{"formula": "SiO2(101) (α-cristobalite, 4.9 F/nm²)", "case": "etch step (*O)SiF3 + H(g) → *OH + SiF3(g) (H• breaking the last Si-O back bond, from the O side; once the site has reacted with 2 HF), 1.63 nm² cell", "xc": "HSE06-D3(BJ)//r²SCAN+rVV10", "lowest unoccupied eigenvalue of the reacted slab, referenced to the vacuum level, with no gas-phase products present [eV]": -1.95}
{"formula": "hydroxylated β-Ga2O3(010), with 5.8 terminal OH and 5.8 bridging OH per nm²", "case": "etch step *Ga + *OH + HF(g) → *Ga-F + H2O(g) (HF turning OH into H2O), 1.37 nm² cell", "xc": "HSE06-D3(BJ)//r²SCAN+rVV10", "lowest unoccupied eigenvalue of the reacted slab, referenced to the vacuum level, with no gas-phase products present [eV]": -3.55}
{"formula": "slab of Si(100)-(2×1) with one NH2 and one H bonded to every dimer, NH2 lining one side of the row and H the other", "case": "etch step (*Si)2(*SiH)Si(NH2) + HF(g) + H2O(g) → (*Si)(*SiH)SiF(NH2) + *SiH + H2O(g) (HF breaking the Si-Si back bond, with H2O as the proton's relay), 1.18 nm² cell", "xc": "HSE06-D3(BJ)//r²SCAN+rVV10", "remark": "its k-points omit Γ, so the gap may be too wide", "lowest unoccupied eigenvalue of the reacted slab, referenced to the vacuum level, with no gas-phase products present [eV]": -2.81}
{"formula": "β-Si3N4(0001) with 6.0 NH2 and 6.0 NH per nm²", "case": "reaction N-SiH2(NEt2)* + N → N-SiH2(NEtCHMe)* + NH (hydrogen abstraction by a radical; following N-H* + SiH2(NEt2)2 → N-SiH2(NEt2)* + HNEt2; the grafted Si is bonded to one NH of the surface), 1.50 nm² cell", "xc": "HSE06-D3(BJ)//r²SCAN+rVV10", "vacuum-aligned lowest empty level of the slab after reaction and purge of any gaseous product [eV]": -0.91}
{"formula": "dimerized Ge(100)-(2×1) with one terminal Ge-H bond per dimer atom", "case": "etch step (*Ge)2(*GeH)GeH + H2O(g) → (*Ge)2(*GeH)Ge(OH) + H2(g) (H2O replacing H), 1.28 nm² cell", "xc": "r²SCAN+rVV10", "remark": "its k-points omit Γ, so the gap may be too wide", "lowest unoccupied eigenvalue of the reacted slab, referenced to the vacuum level, with no gas-phase products present [eV]": -3.56}
{"formula": "otherwise H-covered 4H-SiC(000-1)", "case": "reaction H(g) + SiH2Cl* → SiH2* + HCl(g) (abstraction by a radical) at a surface C atom, a neighbouring C bears H, 0.98 nm² cell", "xc": "HSE06-D3(BJ)//r²SCAN+rVV10", "remark": "its k-points omit Γ, so the gap may be too wide", "vacuum-aligned lowest empty level of the slab after reaction and purge of any gaseous product [eV]": -2.38}
{"formula": "otherwise H-terminated Si(110)", "case": "reaction F* + H* → HF(g) (recombinative desorption) at two bonded surface atoms (Si-F and Ge-H), 1.25 nm² cell", "xc": "r²SCAN+rVV10", "remark": "its k-points omit Γ, so the gap may be too wide", "vacuum-aligned lowest empty level of the slab after reaction and purge of any gaseous product [eV]": -4.13}
{"formula": "(10-10) face of AlN with one F adsorbed on each topmost Al site and one H on each topmost N site", "case": "etch step *AlF + *NH + HF(g) + HF(g) → *AlF-F + *NH-H + HF(g) (HF splitting its H-F bond over AlF and NH, with a second HF as the proton's relay), 0.93 nm² cell", "xc": "HSE06-D3(BJ)//r²SCAN+rVV10", "lowest unoccupied eigenvalue of the reacted slab, referenced to the vacuum level, with no gas-phase products present [eV]": -3.05}